CdAs2 (I4122) | r2SCAN meta-GGA | magnetic moment per atom: 0.00 μ_B/atom
orthorhombic VThO3 (Pnma) | r2SCAN+U | magnetic moment per atom: 0.00 μ_B/atom
tetragonal FeKO2 (P4_12_12) | r2SCAN+U | magnetic moment per atom: 0.00 μ_B/atom
NaMgH2 (P4/mmm) | r2SCAN meta-GGA | magnetic moment per atom: 0.00 μ_B/atom
FeRh3C (Pm-3m) | r2SCAN meta-GGA | magnetic moment per atom: 0.00 μ_B/atom
orthorhombic CrRb2Br2Cl2 (Cmce) | r2SCAN+rVV10 (remark: the magnetic order is undecided) | magnetic moment per atom: 0.57 μ_B/atom
cubic GaNaK2H6 (Fm-3m) | r2SCAN meta-GGA | magnetic moment per atom: 0.00 μ_B/atom
rhombohedral ReMnNi2O6 (R3) | r2SCAN meta-GGA | magnetic moment per atom: 0.20 μ_B/atom
monoclinic Ac2TeI4 (C2/m) | r2SCAN meta-GGA | magnetic moment per atom: 0.00 μ_B/atom
hexagonal Pt6CaC3 (P-6m2) | r2SCAN meta-GGA | magnetic moment per atom: 0.00 μ_B/atom
tetragonal GaMn2TiN (P4/mmm) | r2SCAN meta-GGA | magnetic moment per atom: 0.00 μ_B/atom
tetragonal BiLaOS2 | DFT (PBE) | magnetic moment per atom: 0.00 μ_B/atom